* orthorhombic Y₂Sc₂InGa₂N₇ (Imm2, #44): PBEsol (remark: doubtful: the cell and its end members may not have kept one structure) energy of mixing from Y2Sc2In3N7 and Y2Sc2Ga3N7 in the Imm2 structure 1.970 meV/atom